First-principles data

Crystal, Space group, System, Theory, Elastic strain energy [meV atom⁻¹], Average in-plane stress (tensile positive) [GPa]
Hf2PdH2, I4/mmm, -1.5% biaxial strain in the (001) plane, SevenNet-l3i5 (machine-learned potential), 1.238, -1.047
ordered Hg0.25Zn0.75S, No. 115, -1.2% biaxial strain in the (001) plane, GGA-PBEsol, 1.459, -0.959